Crystal; Symmetry; Method; Volume per atom [A^3/atom]
KSmTe2; R-3m; GGA-PBEsol; 36.1